{"formula": "orthorhombic AlAuCa", "sg": "Pnma", "case": "neutral Ca antisite on the Au site, 24-atom cell, from the pure elements", "xc": "HSE06", "remark": "doubtful: it includes the strain energy of another functional's geometry", "formation energy [eV]": 3.7}
{"formula": "Ag2AlAsS4", "sg": "P1", "case": "neutral He interstitial, 32-atom cell, from the pure elements", "xc": "BEEF-vdW", "remark": "doubtful: it includes the strain energy of another functional's geometry", "formation energy [eV]": 0.7}
{"formula": "Pd4Zn2SnGe", "sg": "P4/mmm", "case": "neutral Zn vacancy (8-fold site), 32-atom cell, from the pure elements", "xc": "HSE06", "remark": "doubtful: it includes the strain energy of another functional's geometry", "formation energy [eV]": 0.8}
{"formula": "hexagonal SnCu2Zr", "sg": "P63/mmc", "case": "neutral Cu antisite on the Sn site, 32-atom cell, from the pure elements", "xc": "MACE-MPA-0 (machine-learned potential)", "formation energy [eV]": 0.6}
{"formula": "monoclinic Al7InN8", "sg": "Cm", "case": "neutral missing Al atom (site 4 of 5), 32-atom cell, from the pure elements", "xc": "PET-OMat-S (machine-learned potential)", "formation energy [eV]": 9.0}
{"formula": "orthorhombic AgCs2As", "sg": "Cmcm", "case": "neutral missing Cs atom, 32-atom cell, from the pure elements", "xc": "SevenNet-0 (machine-learned potential)", "formation energy [eV]": 0.5}
{"formula": "monoclinic CoLiPO4", "sg": "C2/c", "case": "neutral Li antisite on the P site, 42-atom cell, from the pure elements", "xc": "r²SCAN+rVV10", "formation energy [eV]": 5.9}
{"formula": "K6Fe2O5", "sg": "Cm", "case": "neutral K vacancy (4-fold site), 26-atom cell, from the pure elements", "xc": "PBEsol", "remark": "doubtful: a label or description may not fit the structure that was computed", "formation energy [eV]": 0.6}